amorphous InGaZnO4 quenched at 3 K/ps, Zn atom (neighbours O at 1.89, 2.00 and 2.07 Å; H at 1.56 Å; nearest metal Zn at 2.71 Å; 1.56 Å from the defect) at an O vacancy holding one H (charge -1; as H on metal; the missing O was bonded to 2 In and 1 Zn; nearest metals In at 1.8 Å, In at 1.9 Å, Zn at 2.2 Å, Ga at 3.3 Å and Zn at 3.5 Å) / LAK on r2SCAN geometries (remark: such values missed their lab check; a learned potential made the glass; it may ionize in a larger cell; metals trap two of the electrons, and in HSE06 such forms are almost never as stable as charge +1; the sign means little, as η is near 1) / C_Q(⁶⁷Zn) -20.1 MHz / η (EFG) 0.92